| Compound | Symmetry | Theory | Result |
|---|---|---|---|
| CaScP | I4/mmm | DFT (r2SCAN) | site moments (Ca) 0.03 μB; site moments (Sc) 0.41 μB |
| Ni3AuN | Pm-3m | DFT (r2SCAN) | site moments (Ni) 0.26 μB; site moments (N) 0.08 μB |